First-principles data

a bilayer of α-In2Se3-type In2S3 (fourfold side up) on α-In2Se3-type In2S3 (fourfold side down) sliding from AbBcA BaCcB to AbBcA CbAaC stacking, at -2% biaxial strain, sites lettered from the bottom, anions in capitals by DFT (LDA) (remark: the same calculation in r2SCAN+rVV10 missed its lab check; a layer's own planes slip at some shifts, so it may keep its form only by symmetry) -> shear domain wall width (Frenkel-Kontorova model) 3.49 nm
bilayer of GaSe-type GaInSe2 (Se-In-Ga-Se from the bottom) on GaSe-type GaInSe2 (Se-Ga-In-Se from the bottom) sliding from AbbA BccB to AbbA CaaC stacking, stacking notation starts at the bottom, capitals mark anions by r²SCAN+rVV10 (remark: this method missed its lab check) -> shear domain wall width (Frenkel-Kontorova model) 4.17 nm
two parallel MoSi2N4 layers sliding from AbBcBbA BcCaCcB to AbBcBbA CaAbAaC registry, with +2% biaxial strain applied, stacking notation starts at the bottom, capitals mark anions by rev-vdW-DF2 (remark: the same calculation in r2SCAN+rVV10 missed its lab check) -> shear domain wall width (Frenkel-Kontorova model) 6.77 nm